[In(C₆H₅O₇)(H₂O)₃](aq) (octahedral, singlet, ligand bound by 1 alcohol O and 2 carboxyl O, protonated at carboxyl O; ligand, in any protonation state: citrate) was studied in B3LYP-D4/C-PCM with no outer waters, where its highest harmonic vibrational frequency equals 3793 1/cm.

Within ωB97M-V//ωB97X-D3(BJ), the gas-phase dissociation Et2S2⁻ → CH3CH2SS + C2H5⁻ (parent molecule: diethyl disulfide) (remark: not checked against measurements) is found to have a dissociation energy at 0 K of 2.89 eV.

Within transition-state theory on rev-vdW-DF2//r²SCAN+rVV10, the reaction SiCl2(g) → SiCl2* (addition to dangling bonds; the Si atom bridges the two sites) at the two atoms of one dimer (bare Si and bare Si) on otherwise Cl-terminated Si(001)-(2×1) (2.36 nm² slab cell) (remark: r2SCAN+rVV10 missed its lab check on barriers; a barrierless path may exist; a lower path may exist; the saddle may be that of another motion) is found to have a log10 of the rate constant in s⁻¹ from the adsorbed state at 400 °C of 11.8, a log10 of the rate constant in s⁻¹ from the adsorbed state at 600 °C of 12.1, a log10 of the rate constant in s⁻¹ from the adsorbed state at 800 °C of 12.2 and a log10 of the rate constant in s⁻¹ from the adsorbed state at 1000 °C of 12.3.

Al₀.₇₅Sc₀.₂₅N (wurtzite), Ga content 8.33% of cation sites (σ = 0, single SQS configuration, Al₃₂Sc₁₂Ga₄N₄₈) was studied in r²SCAN+rVV10, where its mean in-plane Born effective charge of Al (plane normal to c) equals 2.61 e, its mean c-axis Born effective charge of Al equals 2.73 e, its mean in-plane Born effective charge of Ga (plane normal to c) equals 2.65 e, its mean c-axis Born effective charge of Ga equals 2.76 e, its mean in-plane Born effective charge of Sc (plane normal to c) equals 2.99 e and its mean c-axis Born effective charge of Sc equals 3.25 e.